Calculated properties

DFT (PBE) predicts that Be2TiGeO6 in R3, no. 146 has a static dielectric constant ε_0 of 17.2.

DFT (PBE) gives NbTaC2 in P4/mmm, no. 123 (remark: without LO-TO splitting) a highest optical phonon frequency at Γ of 596 cm-1.